ZrSn3Se8 [P-3m1] by HSE06+D3 => volume 26.5 Å³/atom
Rb3SbBr6 [Fm-3m], pressurized to 1.5 GPa by r²SCAN => volume 39.5 Å³/atom
SrCaTi4O10 [P1] by HSE => volume 13.1 Å³/atom
yttrium nickel borocarbide [I4/mmm] by LDA => volume 10.2 Å³/atom
Ca2MgRhO6 [R-3] by PET-OMat-S (machine-learned potential) (remark: not the ground state) => volume 11.8 Å³/atom
CoPtPdNi5 [P4/mmm], +0.5% axial strain in the [110] direction by EAM (force field) => volume 11.8 Å³/atom
Rh2CuAl4 [I4/mmm] by HSE => volume 14.3 Å³/atom
Mg2SnSiAs4 [I-4], biaxial ε∥ = -2%, (100) plane by LDA => volume 24.2 Å³/atom
Au6In2Ag [C2/m] by GGA-PBEsol => volume 18.0 Å³/atom
WMnGaC [P-6m2] by PET-OMat-S (machine-learned potential) => volume 12.3 Å³/atom
CrPd12 [Im-3] by PET-OMat-S (machine-learned potential) (remark: not the ground state) => volume 15.5 Å³/atom
MnAl2TiO6 [R3] by GGA-PBEsol (remark: not the ground state) => volume 9.4 Å³/atom